| Formula | Symmetry | Method | Result |
|---|---|---|---|
| PbMgI₄ | C2/m, no. 12 | r2SCAN+rVV10 | electron effective mass along [001] 0.27 m₀; electron effective mass along b 0.38 m₀; me* (⊥ bc) 22 m₀ |
| Mn2FeNi | P4mm | r2SCAN meta-GGA | real dielectric function ε1(633 nm) -9.6; ε″(633 nm) 26 |